DFT results

r2SCAN predicts that zircon terbium orthovanadate has a field gradient Vzz (V) of -4.16 ×10²¹ V/m², a field gradient's asymmetry (V) of 0.00, a quadrupole coupling size (V) of 5.23 MHz, a highest NQR line (V) of 1.12 MHz, a field gradient Vzz (O) of 1.94 ×10²¹ V/m² and a field gradient's asymmetry (O) of 0.69.
r2SCAN+rVV10 gives Ag₂HgGeTe₃S in Cm, No. 8 a distance to the next valence band of 0.03 eV.
HSE06 predicts that GaPoCl in Pnnm, No. 58 has a computed band gap of 2.21 eV.
r2SCAN+U gives actinium cobalt ruthenium oxide (AcCoRuO₆) in P312, No. 149 an energy of formation of -1.90 eV per atom.
r2SCAN+rVV10 gives C₇H₁₅F₆N₂O₂P in P2₁, No. 4 an electron mass (at 3° from a) of 3.8 m_e, an electron mass (along b) of 17 m_e and an electron mass (at 3° from the normal to the ab plane) of 30 m_e.
r2SCAN predicts that the V-Mo-Mn compound V₂MoMn₃ in P4/mmm, No. 123 has a wavelength (dip in reflectance) of 520 nm and a reflectance (dip in reflectance) of 48 %.
r2SCAN+U gives cesium tungsten oxide (CsW₂O₆) in I4₁/amd, No. 141 a log moment slope with log volume of 0.58 and a hydrostatic bulk modulus of 140 GPa.
r2SCAN predicts that platinum zirconium silicide (Pt₂ZrSi) in Cmcm, No. 63 has a resistivity times mean free path along worst axis of 36.7 ×10⁻¹⁶ Ω m².
r2SCAN predicts that the Y-Ti-Nb compound YTi₂Nb in P4/mmm, No. 123 has an interband ε2 (3 eV) of 16 and an interband ε2 (5 eV) of 7.6.
r2SCAN predicts that the Fe-Ir compound FeIr₂ in C2/m, No. 12 has a states at the Fermi level of 0.70 per eV per atom.
r2SCAN predicts that the Ba-Pt-In compound Ba₂Pt₂In in Immm, No. 71 has an electrons per atom (filled shells, In 5p) of 2.5 and a band centre from the Fermi level (filled shells, In 5p) of -2.33 eV.
r2SCAN gives the Ba-Rh-Cu-Ga compound Ba₂RhCuGa₆ in R3̄m, No. 166 a permittivity at 633 nm (ε1) of 2.9 and a permittivity at 633 nm (ε2) of 25.
r2SCAN gives Nb2Zn in P42/mnm an interband ε2 (3 eV) of 16 and an interband ε2 (5 eV) of 11.
r2SCAN gives LaIn6Sn in Cmmm an electrons per atom (filled shells, La 5d) of 2.4, a band centre from the Fermi level (filled shells, La 5d) of -2.37 eV, an electrons per atom (filled shells, La 4f) of 0.2, a band centre from the Fermi level (filled shells, La 4f) of -1.20 eV, an electrons per atom (filled shells, In 5s) of 1.2 and a band centre from the Fermi level (filled shells, In 5s) of -4.87 eV.
r2SCAN gives the Ti-W-Au compound Ti₂WAu in P4/mmm, No. 123 a states at the Fermi level per eV per atom of its element (Ti 3d) of 0.87, a states at the Fermi level per eV per atom of its element (W 5d) of 0.58 and a states at the Fermi level per eV per atom of its element (Au 5d) of 0.15.
r2SCAN predicts that chromium cobalt germanide (CrCoGe) in P6₃/mmc, No. 194 has a shear modulus of 64.4 GPa, a Young's modulus of 171 GPa, a Poisson ratio of 0.33, a density of 8.14 g/cm³, a hydrostatic bulk modulus of 161 GPa and a universal anisotropy index of 0.98.
r2SCAN gives DyCr6Ge6 in Amm2 a states at the Fermi level of 0.32 per eV per atom.
r2SCAN gives potassium rhodium fluoride (KRhF₄) in C2/c, No. 15 an electron density of states mass of 6.5 m_e, an effective density of conduction states at 300 K of 4.2e+20 per cm³, a distance to the next conduction band of 0.80 eV, a hole mass of 7.4 m_e, a hole density of states mass of 18 m_e and an effective density of valence states at 300 K of 1.9e+21 per cm³.
r2SCAN predicts that NaGeNbO₅ in P2₁/c, No. 14 has a mean electron mass of 1.50 electron masses.
r2SCAN predicts that ordered Mg₀.₅Zn₀.₅Ir in C2/m, No. 12 has a colour CIELAB (L*) of 80, a colour CIELAB (a*) of 0.00, a colour CIELAB (b*) of -3 and a colour CIELAB (C*) of 3.
r2SCAN+rVV10 predicts that thallium bismuth uranium telluride (Tl₃Bi₃UTe₈) in R3̄m, No. 166 has an energy of formation of -0.45 eV per atom.
r2SCAN shifted to the HSE06 gap gives K₅TaO₄Cl₂ in Amm2, No. 38 a refractive index at long wavelengths of 1.61, an electronic permittivity of 2.59, a refractive index at 589 nm of 1.63, a birefringence at long wavelengths of 0.007, a birefringence at 589 nm of 0.007 and a Abbe number of 46.
r2SCAN predicts that the La-Pt-Au-In compound LaPtAuIn in F4̄3m, No. 216 has a states at the Fermi level of 0.60 per eV per atom.
HSE06 gives barium erbium copper oxide (Ba₂ErCu₃O₇) in Pmmm, No. 47 (remark: 4f levels left out) a computed band gap of 0.00 eV.
r2SCAN+rVV10 gives Te₂Br (ditellurium bromide) in Pnma, No. 62 an energy of formation of -0.18 eV per atom. Experiment gives Te2Br (phase not stated) a formation enthalpy of -48.22 kJ/mol (298.15 K, e.m.f.).
HSE06 predicts that Cs2HgPdF6 in I4/mmm has a computed least direct gap of 3.16 eV, a computed band gap with spin-orbit coupling of 2.93 eV and a computed least direct gap with spin-orbit coupling of 3.14 eV.
r2SCAN+rVV10 shifted to the HSE06 gap gives cesium samarium zirconium sulfide (Cs₃Sm₃ZrS₈) in R3̄m, No. 166 a refractive index at 589 nm (across c) of 2.41 and a refractive index at 589 nm (along c) of 2.24.
r2SCAN gives barium niobium oxide (Ba₉Nb₁₀O₃₀) in P1̄, No. 2 an elastic constant (C11) of 335 GPa, an elastic constant (C12) of 126 GPa, an elastic constant (C13) of 104 GPa, an elastic constant (C22) of 334 GPa, an elastic constant (C23) of 104 GPa and an elastic constant (C33) of 354 GPa.
HSE06 predicts that C₈H₇BrO₃ in C2/c, No. 15 has a computed band gap of 3.69 eV.
r2SCAN+rVV10 predicts that sodium thallium tungsten sulfide (NaTlWS₄) in P2₁/m, No. 11 has an electron mass (along b) of 0.57 m_e, an electron mass (at 13° from a) of 1.1 m_e and an electron mass (at 13° from the normal to the ab plane) of 5.6 m_e.
r2SCAN+rVV10 predicts that barium strontium antimonide (BaSrSb) in F4̄3m, No. 216 has a wavelength (dip in reflectance) of 740 nm and a reflectance (dip in reflectance) of 11 %.
r2SCAN predicts that the Ta-Pt-Cu compound TaPt₂Cu in Pmmn, No. 59 has a bulk modulus of 255 GPa.